First-principles data

Within PBEsol, Mn6SSe4Te (space group P3m1) is found to have a magnetic moment of 2.45 μB/atom. Within HSE06, CoNb (space group Pm-3m, cubic) is found to have a magnetic moment of 0.94 μB/atom. Within HSE06, Mn2S8TiV (space group P-1, triclinic) (P-1 ordering, 67% unlike pairs) is found to have a magnetic moment of 0.58 μB/atom. Within AM05, NiAg2Mn2O6 (space group R3) (at 6 GPa) is found to have a magnetic moment of 0.18 μB/atom. Br3Pr (space group Cmcm, orthorhombic) was studied in HSE06+D3(BJ), where its magnetic moment equals 0.50 μB/atom. Within LDA, BaCr2O5 (space group Pmmn) (+1.5% uniaxial strain along [001]) is found to have a magnetic moment of 0.00 μB/atom. Within PBEsol, CoCuTi (space group I4mm, tetragonal) (pressure: 7.5 GPa) is found to have a magnetic moment of 0.08 μB/atom. MgMn5Te6 (space group P3m1) was studied in PBEsol+SOC, where its magnetic moment equals 2.08 μB/atom. Within PBEsol, BiFe2NPSr2 (space group Cm, monoclinic) is found to have a magnetic moment of 0.02 μB/atom. Within HSE06, ClIn2O4Sm (space group P4/mmm, tetragonal) is found to have a magnetic moment of 0.62 μB/atom. Within TASK, V2CrIr9 (space group P4/mmm) is found to have a magnetic moment of 0.18 μB/atom. FeMo3 (space group Pm-3n, cubic) (fixed V3Fe cell) was studied in HSE06, where its magnetic moment equals 0.64 μB/atom.